Relaxed structures from a DFT study of N on O's site near the interface of amorphous Al2O3 on amorphous InGaZnO4

They can include metastable forms and reference structures, such as a clean host or a free molecule. Learned potentials proposed many of the starting structures, and made any amorphous part.

A periodic cell (Al52Ga20In20NO157Zn20, charge +2, net moment 1 μB), relaxed in r2SCAN:
270
Lattice="11 0 0 0 11 0 0 0 25.6374" pbc="T T T"
O 7.617 9.484 0.225
Ga 8.31 3.702 0.344
O 0.376 9.861 0.324
Zn 7.074 0.313 0.55
In 2.561 3.878 0.592
Zn 3.599 0.727 0.663
In 3.541 7.249 0.75
O 5.699 7.214 0.776
O 1.402 7.525 0.946
Ga 5.783 5.287 1.137
O 8.915 5.29 1.127
In 10.885 6.067 1.058
In 9.426 9.038 1.064
O 5.956 3.267 1.264
O 3.898 5.326 1.409
O 9.074 2.619 1.672
Zn 10.985 2.868 1.692
O 0.444 0.972 1.77
O 3.065 2.205 1.815
Zn 1.408 9.217 1.927
N 3.823 10.222 2.037
O 6.254 0.42 2.25
O 0.922 4.488 2.164
O 3.347 8.914 2.187
O 9.718 7.466 2.534
O 8.969 10.427 2.586
Ga 5.974 2.141 2.671
O 6.444 5.597 2.928
Zn 8.564 5.73 3.049
Ga 10.493 0.256 3.128
O 3.634 10.845 3.166
Zn 8.891 2.8 3.58
O 1.206 6.841 3.624
O 0.498 9.676 3.564
Ga 2.906 1.913 3.658
Ga 1.465 4.965 3.894
O 4.673 2.644 3.971
Zn 5.047 4.68 4.009
Ga 10.742 7.906 4.013
In 7.373 10.776 3.977
O 7.229 2.031 4.105
Zn 2.985 7.269 4.242
O 5.929 9.276 4.201
O 9.482 4.455 4.324
In 6.266 7.293 4.343
O 1.74 3.133 4.415
O 10.217 1.439 4.519
O 3.317 5.365 4.514
O 8.143 6.825 5.055
O 2.737 0.704 5.205
Zn 1.504 10.047 5.181
In 4.409 10.311 5.199
O 2.953 8.735 5.392
Ga 5.797 2.438 5.543
O 6.376 4.216 5.522
Zn 0.047 3.188 5.567
O 8.442 10.137 5.709
O 0.88 5.104 5.782
O 10.663 8.198 5.805
O 5.973 0.635 5.87
In 8.434 4.872 6.111
O 5.244 6.846 6.085
In 9.68 0.664 6.455
In 2.734 4.305 6.457
In 8.687 8.2 6.683
O 4.327 2.937 6.807
Zn 0.275 6.576 6.82
O 0.652 10.771 6.819
O 9.498 2.884 6.936
Zn 2.199 1.137 7.027
Zn 5.645 5.23 7.114
O 1.354 2.849 7.217
In 3.767 7.744 7.22
O 4.466 9.883 7.3
O 9.456 6.247 7.49
In 6.524 10.645 7.701
O 1.617 7.66 7.776
O 7.24 4.606 8.034
O 3.811 5.522 7.954
Ga 0.73 9.309 7.954
O 8.433 0.546 8.145
O 7.164 8.663 8.056
Ga 4.404 2.375 8.563
In 7.965 2.648 8.61
O 6.076 1.683 8.691
O 10.036 9.108 8.683
O 3.221 0.938 8.772
In 0.12 3.184 8.863
Zn 8.594 5.556 9.136
Ga 3.882 10.058 9.105
O 4.131 8.171 9.27
O 1.923 9.729 9.388
O 10.961 1.184 9.459
O 9.343 3.834 9.755
Ga 4.049 5.372 9.817
Zn 1.977 7.721 9.817
In 6.3 8.096 9.893
O 5.621 10.29 9.88
Zn 1.637 0.521 10.05
O 4.236 3.487 10.04
O 1.599 4.015 10.027
In 9.384 10.996 9.99
Ga 9.879 8.01 10.2
O 8.269 7.077 10.325
O 0.263 6.917 10.48
Zn 6.172 1.044 10.633
O 8.046 1.515 10.622
O 5.434 6.271 10.666
O 2.853 6.38 10.878
Ga 2.772 3.068 11.19
O 9.735 9.465 11.372
O 2.139 1.415 11.627
In 1.057 5.331 11.677
In 9.125 2.811 11.846
Ga 4.239 7.423 11.807
O 3.359 9.21 11.887
O 5.914 8.432 12.091
O 5.14 1.197 12.224
Zn 8.169 6.389 12.173
O 10.95 3.581 12.325
O 8.155 4.591 12.466
Zn 4.974 10.266 12.466
O 2.783 4.213 12.573
O 10.086 1.016 12.806
Ga 0.908 1.338 13.015
Ga 9.844 9.147 13.198
O 8.403 7.886 13.346
Ga 2.196 9.238 13.279
O 0.566 8.313 13.426
O 3.825 6.926 13.488
Ga 5.843 2.11 13.631
Zn 4.151 4.95 13.632
O 0.307 5.664 13.637
O 7.713 2.228 13.713
Ga 6.691 8.439 13.834
O 5.806 3.946 13.9
O 1.575 10.846 13.908
Al 0.03 3.992 14.138
Al 7.704 4.086 14.097
O 6.253 10.21 14.085
O 0.977 2.511 14.371
Al 0.582 7.009 14.669
In 9.298 1.148 14.844
O 9.561 10.019 14.755
O 9.395 3.694 14.892
O 3.119 9.147 14.944
O 7.509 5.617 15.064
O 5.303 1.508 15.336
Al 3.739 7.457 15.28
O 5.785 7.619 15.302
O 4.173 5.684 15.604
O 2.027 6.741 15.563
Al 2.043 10.444 15.647
O 10.243 7.279 15.748
Al 6.18 10.991 15.663
O 3.083 3.432 15.826
Al 5.885 5.718 15.905
Al 1.433 2.53 16.1
O 0.659 4.292 16.052
Al 2.461 5.073 16.129
Al 8.656 6.541 16.132
O 7.802 0.398 16.229
Al 9.884 9.022 16.241
O 2.308 1.022 16.303
Al 4.614 2.796 16.418
O 8.203 8.296 16.407
O 0.588 9.654 16.356
O 10.581 1.885 16.549
Al 9.838 3.581 16.721
O 5.842 4.075 16.757
O 5.549 9.799 16.797
Al 6.537 8.265 16.96
O 8.953 5.153 17.226
O 8.132 2.819 17.32
O 3.947 7.712 17.3
O 6.7 6.411 17.41
Al 7.321 4.318 17.678
O 2.79 10.192 17.655
Al 7.907 1.167 17.813
O 4.332 1.979 17.937
O 2.486 5.261 17.878
Al 4.237 9.336 17.869
Al 2.676 1.093 18.144
O 1.581 2.615 18.062
Al 1.062 9.617 18.064
Al 2.76 6.911 18.366
O 10.181 9.125 18.436
O 10.363 3.541 18.537
Al 10.91 1.798 18.616
O 1.395 7.986 18.588
O 6.493 0.559 18.677
Al 1.167 4.322 18.692
O 6.723 8.526 18.745
O 0.913 0.222 18.822
O 9.345 0.811 18.762
O 0.138 5.775 18.928
Al 9.477 5.078 19.236
Al 7.222 6.813 19.177
O 8.961 6.88 19.322
Al 10.713 7.466 19.258
O 7.491 4.774 19.376
Al 5.133 1.557 19.493
Al 9.487 10.293 19.634
O 4.563 9.389 19.651
Al 6.388 10.015 19.81
O 3.365 0.923 19.89
O 3.489 6.75 19.961
O 0.475 1.935 20.44
O 1.921 4.258 20.372
O 5.97 6.422 20.385
O 5.989 2.851 20.48
O 8.009 10.17 20.512
Al 0.984 0.226 20.715
Al 4.861 7.801 20.724
Al 6.169 4.661 20.826
O 5.587 0.397 20.909
O 2.086 9.8 20.858
O 9.775 4.751 20.961
O 0.101 7.53 20.991
Al 3.775 10.514 20.96
Al 2.963 5.507 21.097
O 10.464 10.369 21.058
Al 1.315 3.013 21.487
O 6.188 8.814 21.504
O 4.389 4.634 21.726
Al 6.613 1.716 21.844
Al 0.048 5.831 21.812
Al 1.66 8.209 21.753
O 3.625 8.269 21.977
Al 7.586 9.656 22.149
O 1.812 6.327 22.159
O 8.288 2.391 22.265
O 7.186 4.901 22.344
Al 8.889 4.258 22.425
O 0.994 0.494 22.545
O 2.696 2.472 22.544
O 0.44 3.989 22.636
O 3.879 10.948 22.779
Al 10.599 10.261 22.856
O 7.011 0.152 23.026
Al 4.135 3.396 22.975
O 9.049 9.104 22.989
O 9.765 5.976 23.087
O 5.62 2.449 23.154
Al 2.469 0.857 23.325
O 0.748 8.886 23.251
Al 4.191 8.036 23.589
Al 6.541 5.787 23.746
O 4.989 6.521 23.775
Al 9.231 7.489 23.754
Al 5.37 10.898 23.758
Al 8.766 1.754 23.864
O 10.023 0.516 24.231
O 9.365 3.556 24.238
O 7.551 7.178 24.242
Al 0.163 3.876 24.332
O 5.388 9.193 24.297
O 2.838 8.204 24.685
O 4.059 3.48 24.76
O 2.197 0.514 25.001
Al 5.754 2.715 25.046
Al 1.024 8.4 24.952
O 6.665 4.601 25.102
O 5.231 0.888 25.237
O 7.548 2.006 25.157
O 1.055 5.104 25.192
O 10.24 7.68 25.203
Al 6.544 8.243 25.264
O 0.627 2.543 25.386
Al 0.493 0.704 25.569

A periodic cell (Al52Ga20In20NO157Zn20, charge +5), relaxed in r2SCAN:
270
Lattice="11 0 0 0 11 0 0 0 25.6374" pbc="T T T"
In 3.618 7.029 0.281
O 0.355 9.894 0.28
Ga 8.312 3.705 0.377
O 7.633 9.513 0.359
Zn 7.061 0.335 0.61
Zn 3.566 0.947 0.626
In 2.518 3.888 0.617
O 5.742 7.198 0.863
O 1.536 7.578 0.876
In 10.95 6.127 1.054
In 9.464 9.065 1.086
Ga 5.801 5.305 1.217
O 8.974 5.26 1.173
O 5.997 3.307 1.344
O 3.901 5.313 1.378
O 9.036 2.589 1.725
Zn 10.939 2.878 1.686
Zn 1.503 9.325 1.745
O 0.432 0.983 1.776
O 3.044 2.216 1.898
O 0.916 4.472 2.173
N 3.438 9.402 2.265
O 6.288 0.411 2.356
O 9.759 7.45 2.522
O 3.93 8.277 2.563
Ga 6.082 2.155 2.719
O 9.072 10.358 2.735
O 3.882 10.417 2.809
O 6.474 5.613 3.018
Zn 8.661 5.684 3.067
Ga 10.594 0.24 3.191
O 0.649 9.643 3.469
Zn 8.983 2.75 3.634
O 1.228 6.787 3.593
Ga 2.95 2.015 3.708
Ga 1.45 4.939 3.907
Ga 10.818 7.915 3.944
O 4.737 2.643 3.995
Zn 5.106 4.683 4.099
In 7.506 10.825 4.078
O 7.302 2.044 4.174
Zn 3.031 7.175 4.161
In 6.407 7.311 4.326
O 6.128 9.279 4.307
O 9.55 4.415 4.377
O 1.73 3.123 4.453
O 3.331 5.292 4.515
O 10.269 1.365 4.63
O 2.858 0.597 4.98
O 8.241 6.807 5.088
Zn 1.552 9.895 5.163
In 4.525 10.262 5.162
O 3.067 8.683 5.289
Ga 5.83 2.41 5.579
Zn 0.069 3.148 5.602
O 6.429 4.173 5.584
O 10.75 8.227 5.728
O 0.919 5.093 5.813
O 6.026 0.614 5.877
O 8.481 10.19 5.893
O 5.252 6.769 5.955
In 8.497 4.866 6.139
In 2.764 4.307 6.468
In 9.82 0.627 6.671
In 8.811 8.202 6.73
O 4.285 2.853 6.76
Zn 0.345 6.611 6.788
O 0.819 10.732 6.762
Zn 2.342 1.119 6.88
O 9.566 2.848 7.003
Zn 5.724 5.247 7.117
O 1.431 2.792 7.188
In 3.861 7.729 7.16
O 4.527 9.841 7.238
O 9.55 6.213 7.478
O 1.735 7.656 7.705
In 6.663 10.597 7.683
O 3.899 5.499 7.919
Ga 0.836 9.297 7.942
O 7.315 4.617 8.036
O 7.169 8.563 8.001
O 8.509 0.513 8.319
Ga 4.433 2.35 8.536
O 10.121 8.963 8.494
O 6.112 1.684 8.606
In 7.988 2.642 8.646
O 3.282 0.889 8.692
In 0.176 3.148 8.827
Ga 3.952 10.028 9.042
Zn 8.681 5.547 9.142
O 0.028 1.086 9.199
O 4.19 8.141 9.216
O 1.993 9.705 9.373
O 9.421 3.828 9.746
Ga 4.104 5.368 9.799
Zn 2.04 7.694 9.787
O 5.697 10.276 9.786
In 6.346 8.087 9.889
Zn 1.699 0.533 9.956
O 4.247 3.476 9.997
O 1.606 4.021 10.004
Ga 9.919 8.005 10.081
In 9.494 0.236 10.311
O 8.313 7.067 10.287
O 0.307 6.917 10.422
Zn 6.154 1.018 10.598
O 7.957 1.674 10.636
O 5.481 6.262 10.645
O 2.895 6.347 10.854
Ga 2.788 3.083 11.165
O 9.693 9.414 11.262
O 2.155 1.42 11.549
In 1.06 5.331 11.673
In 9.106 2.924 11.841
Ga 4.264 7.409 11.809
O 3.364 9.188 11.872
O 5.918 8.435 12.073
O 5.153 1.166 12.203
Zn 8.178 6.445 12.164
O 10.135 0.946 12.278
O 10.992 3.534 12.342
O 8.153 4.654 12.484
Zn 4.933 10.257 12.519
O 2.751 4.18 12.586
Ga 0.862 1.328 12.887
Ga 9.828 9.153 13.097
Ga 2.162 9.23 13.237
O 8.382 7.935 13.324
O 0.524 8.303 13.367
O 3.813 6.901 13.471
Ga 5.879 2.071 13.613
Zn 4.14 4.919 13.64
O 0.208 5.649 13.589
O 7.772 2.214 13.67
Ga 6.666 8.447 13.848
O 1.521 10.844 13.83
O 5.81 3.906 13.854
Al 7.665 4.121 14.102
O 6.207 10.21 14.11
Al 10.959 3.974 14.156
O 0.568 2.268 14.418
Al 0.516 6.995 14.616
O 9.556 10.127 14.607
In 9.308 1.229 14.904
O 9.316 3.714 14.924
O 3.022 9.13 14.928
O 7.447 5.654 15.051
O 5.306 1.526 15.325
Al 3.669 7.443 15.266
O 5.721 7.639 15.3
O 1.963 6.702 15.498
O 4.123 5.665 15.588
Al 1.94 10.437 15.607
Al 6.151 0.003 15.69
O 3.002 3.39 15.742
O 10.169 7.314 15.674
Al 5.832 5.746 15.914
O 0.616 4.248 15.951
Al 1.33 2.488 16.105
Al 2.401 5.041 16.089
Al 8.596 6.567 16.134
Al 9.805 9.07 16.077
O 7.797 0.39 16.237
O 2.225 0.997 16.287
O 8.144 8.358 16.336
Al 4.556 2.806 16.392
O 0.471 9.695 16.36
O 10.479 1.889 16.657
O 5.788 4.097 16.749
Al 9.76 3.599 16.766
O 5.477 9.822 16.821
Al 6.485 8.295 16.94
O 8.91 5.18 17.229
O 8.077 2.848 17.331
O 3.873 7.697 17.282
O 6.68 6.448 17.396
Al 7.259 4.344 17.692
O 2.709 10.188 17.687
Al 7.899 1.194 17.81
O 2.392 5.243 17.834
O 4.258 2.001 17.916
Al 4.147 9.317 17.87
Al 2.602 1.084 18.149
O 1.515 2.616 18.053
Al 0.953 9.628 18.088
Al 2.686 6.884 18.353
O 6.443 0.639 18.634
O 10.31 3.563 18.567
O 1.338 7.981 18.57
O 10.148 9.143 18.566
Al 10.832 1.797 18.666
Al 1.139 4.306 18.745
O 6.694 8.565 18.714
O 0.852 0.244 18.849
O 9.244 0.798 18.866
O 0.122 5.767 19.045
Al 7.186 6.846 19.169
Al 9.434 5.091 19.275
O 8.922 6.883 19.306
Al 10.669 7.483 19.288
O 7.419 4.799 19.389
Al 5.058 1.619 19.491
Al 6.339 10.132 19.645
O 4.57 9.378 19.681
Al 9.356 10.249 19.723
O 3.347 0.937 19.885
O 3.456 6.696 19.928
O 1.948 4.208 20.385
O 5.952 6.488 20.403
O 0.421 1.95 20.475
O 5.904 2.886 20.524
O 7.836 9.956 20.567
Al 4.765 7.785 20.739
Al 0.877 0.232 20.754
O 5.575 0.392 20.883
Al 6.122 4.71 20.86
O 2.023 9.843 20.88
O 9.677 4.776 21.006
O 0.011 7.575 21.025
Al 3.727 10.532 20.954
Al 2.907 5.512 21.123
O 10.325 10.441 21.133
Al 1.292 3.007 21.516
O 4.352 4.694 21.821
Al 10.965 5.859 21.812
Al 1.591 8.216 21.767
Al 6.563 1.729 21.858
O 3.481 8.208 21.934
O 5.905 8.658 22.02
O 1.717 6.315 22.143
O 8.214 2.442 22.306
Al 7.42 9.586 22.251
O 7.1 4.96 22.407
Al 8.808 4.303 22.477
O 0.931 0.489 22.602
O 2.673 2.441 22.569
O 0.407 3.992 22.643
O 3.875 10.907 22.816
Al 10.499 10.269 22.904
O 6.97 0.178 23.045
Al 4.094 3.386 23.004
O 9.72 5.98 23.139
O 8.951 9.115 23.062
O 5.56 2.404 23.203
O 0.662 8.895 23.244
Al 2.437 0.817 23.329
Al 4.378 8.286 23.426
Al 6.464 5.856 23.816
Al 9.201 7.5 23.81
Al 5.36 10.994 23.836
Al 8.72 1.781 23.882
O 4.907 6.657 23.972
O 9.971 0.551 24.283
O 9.341 3.572 24.286
Al 0.141 3.918 24.334
O 7.522 7.204 24.332
O 5.4 9.333 24.516
O 2.892 8.372 24.56
O 4.026 3.471 24.805
Al 1.073 8.443 24.898
O 2.187 0.533 25.035
Al 5.756 2.779 25.085
O 6.616 4.618 25.136
O 7.522 2.032 25.201
O 1.078 5.136 25.192
O 10.257 7.686 25.243
O 5.228 0.95 25.349
O 0.627 2.587 25.411
Al 6.551 8.286 25.38
Al 0.451 0.743 25.555

A periodic cell (Al52Ga20In20NO157Zn20, charge +5), relaxed in r2SCAN:
270
Lattice="11 0 0 0 11 0 0 0 25.6374" pbc="T T T"
O 7.561 9.46 0.314
O 0.29 9.88 0.263
Ga 8.311 3.673 0.365
Zn 7.017 0.291 0.597
Zn 3.57 0.973 0.564
In 2.496 3.858 0.606
In 3.491 7.051 0.583
O 5.67 7.173 0.819
O 1.422 7.601 0.981
In 10.888 6.094 1.077
In 9.394 9.036 1.075
O 8.921 5.247 1.172
Ga 5.782 5.27 1.177
O 5.968 3.268 1.319
O 3.884 5.243 1.44
O 9.044 2.578 1.725
Zn 10.945 2.849 1.702
O 0.415 0.943 1.769
Zn 1.427 9.412 1.755
O 3.021 2.178 1.889
O 0.895 4.463 2.179
O 6.228 0.383 2.34
N 3.373 9.432 2.29
O 9.711 7.44 2.53
O 3.851 8.282 2.574
Ga 6.029 2.13 2.705
O 9.007 10.36 2.695
O 3.825 10.413 2.867
O 6.436 5.616 2.992
Zn 8.603 5.671 3.071
Ga 10.527 0.235 3.179
O 0.585 9.646 3.491
Zn 8.946 2.751 3.634
O 1.2 6.77 3.638
Ga 2.913 1.998 3.707
Ga 1.413 4.916 3.923
Ga 10.783 7.9 3.949
O 4.698 2.634 3.989
O 7.262 2.031 4.146
Zn 5.068 4.675 4.067
In 7.46 10.814 4.076
Zn 2.982 7.153 4.276
In 6.375 7.303 4.337
O 6.077 9.271 4.3
O 1.668 3.092 4.434
O 9.515 4.418 4.37
O 3.293 5.261 4.534
O 10.216 1.351 4.621
O 2.828 0.595 5
O 8.204 6.803 5.098
Zn 1.506 9.902 5.174
In 4.497 10.263 5.197
O 3.028 8.7 5.324
Ga 5.803 2.414 5.57
Zn 0.046 3.13 5.623
O 6.403 4.177 5.56
O 10.721 8.218 5.734
O 0.892 5.073 5.835
O 6.006 0.619 5.882
O 5.192 6.765 5.943
O 8.445 10.181 5.89
In 8.478 4.86 6.143
In 2.742 4.309 6.503
In 9.784 0.619 6.668
In 8.791 8.196 6.745
O 4.276 2.864 6.769
Zn 0.328 6.608 6.8
O 0.783 10.734 6.78
Zn 2.315 1.112 6.903
O 9.536 2.837 6.99
Zn 5.699 5.24 7.104
O 1.411 2.787 7.203
In 3.846 7.735 7.195
O 4.523 9.841 7.261
O 9.529 6.21 7.479
O 1.715 7.657 7.718
In 6.654 10.599 7.697
O 3.887 5.507 7.931
O 7.294 4.616 8.027
O 7.144 8.556 8.003
Ga 0.814 9.296 7.96
O 8.503 0.507 8.335
Ga 4.431 2.352 8.544
O 10.102 8.961 8.514
O 6.108 1.683 8.614
O 3.277 0.892 8.698
In 7.984 2.64 8.652
In 0.174 3.156 8.86
Zn 8.655 5.557 9.145
Ga 3.947 10.036 9.068
O 0.018 1.1 9.235
O 4.181 8.152 9.238
O 1.983 9.713 9.379
O 9.405 3.838 9.738
Ga 4.1 5.371 9.812
Zn 2.036 7.711 9.81
O 5.698 10.281 9.798
In 6.347 8.093 9.907
Zn 1.694 0.537 9.968
O 4.251 3.48 10.001
O 1.618 4.044 10.002
Ga 9.914 8.023 10.118
O 8.312 7.077 10.3
In 9.494 0.246 10.353
O 0.308 6.937 10.439
Zn 6.155 1.024 10.611
O 5.482 6.266 10.647
O 7.959 1.681 10.65
O 2.898 6.361 10.864
Ga 2.788 3.098 11.172
O 9.704 9.428 11.307
O 2.155 1.436 11.547
In 1.069 5.359 11.687
Ga 4.274 7.413 11.822
In 9.103 2.941 11.858
O 3.377 9.196 11.867
O 5.933 8.432 12.088
O 5.153 1.172 12.212
Zn 8.182 6.459 12.184
O 10.141 0.974 12.324
O 10.973 3.596 12.325
O 8.134 4.666 12.485
Zn 4.944 10.259 12.538
O 2.764 4.201 12.584
Ga 0.885 1.328 12.906
Ga 2.183 9.231 13.242
Ga 9.845 9.163 13.156
O 8.4 7.94 13.348
O 0.544 8.318 13.391
O 3.814 6.912 13.48
Ga 5.882 2.083 13.617
O 0.247 5.681 13.616
O 7.774 2.226 13.681
Zn 4.144 4.928 13.66
O 1.555 10.854 13.829
O 5.815 3.916 13.866
Ga 6.686 8.455 13.869
Al 7.672 4.132 14.112
O 6.233 10.223 14.105
Al 10.985 4.005 14.152
O 0.677 2.348 14.383
Al 0.54 7.023 14.655
O 9.568 10.128 14.672
In 9.29 1.224 14.924
O 9.341 3.724 14.912
O 3.08 9.156 14.912
O 7.467 5.664 15.059
O 5.312 1.529 15.323
Al 3.704 7.466 15.278
O 5.743 7.647 15.311
O 1.993 6.74 15.531
O 4.147 5.687 15.598
Al 2.001 10.461 15.602
Al 6.163 0.008 15.691
O 3.035 3.424 15.749
O 10.195 7.328 15.72
Al 5.854 5.763 15.926
O 0.641 4.28 15.968
Al 1.369 2.521 16.081
Al 2.429 5.072 16.103
Al 8.614 6.582 16.143
Al 9.838 9.081 16.189
O 7.792 0.406 16.256
O 2.265 1.032 16.267
O 0.539 9.694 16.325
Al 4.581 2.819 16.39
O 8.157 8.361 16.358
O 10.526 1.911 16.609
O 5.811 4.106 16.749
Al 9.785 3.608 16.754
O 5.51 9.823 16.815
Al 6.509 8.304 16.975
O 8.924 5.183 17.228
O 8.095 2.843 17.332
O 3.903 7.723 17.291
O 6.695 6.452 17.411
O 2.747 10.214 17.638
Al 7.283 4.344 17.69
Al 7.878 1.192 17.841
O 4.296 2.002 17.911
O 2.439 5.265 17.851
Al 4.184 9.349 17.869
O 1.548 2.631 18.044
Al 1.015 9.641 18.04
Al 2.642 1.107 18.125
Al 2.715 6.914 18.358
O 10.148 9.151 18.43
O 10.34 3.571 18.55
Al 10.876 1.816 18.635
O 1.362 8.011 18.573
O 6.455 0.589 18.689
Al 1.153 4.33 18.718
O 0.88 0.237 18.825
O 9.306 0.838 18.799
O 6.703 8.551 18.758
O 0.128 5.791 18.964
Al 7.2 6.838 19.192
Al 9.456 5.104 19.25
O 8.94 6.901 19.32
Al 10.689 7.492 19.255
O 7.457 4.801 19.387
Al 5.09 1.591 19.483
Al 9.449 10.301 19.639
O 4.533 9.407 19.655
Al 6.355 10.047 19.807
O 3.344 0.947 19.875
O 3.451 6.75 19.954
O 1.919 4.253 20.385
O 5.939 6.447 20.398
O 0.453 1.945 20.454
O 5.935 2.883 20.497
O 7.97 10.171 20.526
Al 0.946 0.231 20.718
Al 4.82 7.82 20.714
Al 6.138 4.689 20.839
O 5.556 0.423 20.925
O 2.072 9.825 20.883
O 9.733 4.773 20.978
O 0.066 7.556 20.994
Al 3.755 10.55 20.951
Al 2.935 5.522 21.115
O 10.428 10.371 21.064
Al 1.293 3.02 21.5
O 6.13 8.829 21.555
Al 1.632 8.215 21.745
Al 6.575 1.743 21.841
O 4.357 4.665 21.796
Al 0.009 5.856 21.806
O 3.586 8.236 21.983
O 1.767 6.333 22.166
Al 7.553 9.66 22.16
O 8.242 2.427 22.284
Al 8.848 4.278 22.437
O 7.14 4.926 22.374
O 0.946 0.488 22.571
O 2.666 2.456 22.564
O 0.414 3.991 22.649
O 3.86 10.937 22.803
Al 10.56 10.254 22.853
Al 4.098 3.382 22.998
O 9.01 9.105 23.024
O 7.009 0.175 23.051
O 9.745 5.971 23.116
O 5.59 2.441 23.19
O 0.712 8.881 23.249
Al 2.434 0.833 23.322
Al 4.18 8.084 23.583
Al 6.483 5.791 23.778
Al 9.194 7.482 23.772
Al 5.364 10.907 23.76
Al 8.706 1.745 23.861
O 4.925 6.547 23.915
O 9.985 0.543 24.247
O 9.339 3.553 24.283
Al 0.131 3.914 24.338
O 7.518 7.166 24.281
O 5.374 9.21 24.338
O 2.814 8.24 24.691
O 4.012 3.405 24.813
Al 0.986 8.399 24.932
O 2.16 0.508 25.023
Al 5.762 2.732 25.059
O 6.62 4.583 25.126
O 7.524 1.997 25.2
O 1.052 5.141 25.212
O 10.219 7.66 25.232
O 5.229 0.869 25.284
Al 6.503 8.22 25.301
O 0.629 2.581 25.415
Al 0.424 0.729 25.533
